O3* → O2* + O* on Ru(0001) already carrying 2.9 × 10¹⁴ PF3/cm², 1.02 nm² cell by harmonic transition-state theory on rev-vdW-DF2 (remark: this method missed its lab check on clean surfaces' barriers; no saddle was found on the path) -> log10 of the reaction probability per collision from the gas (300 °C, if the layer doesn't block it) -0.6
the reaction Mo(CH2CHCH2)Cp(CO)2* → Mo(cyclo[CCHCHCHCH])(CH2CHCH2)(CO)2* + H* on Mo(110) precovered with 11.4 O per nm², 1.75 nm² cell by harmonic transition-state theory on RPBE//rev-vdW-DF2 (remark: the layer has a lower arrangement that the search missed; the layer rearranges into a higher form than its reference, and a lower one may exist; may be too fast, as any rise to the separated fragments isn't counted) -> log10 of the reaction probability per collision from the gas (300 °C, if the layer doesn't block it) -39.4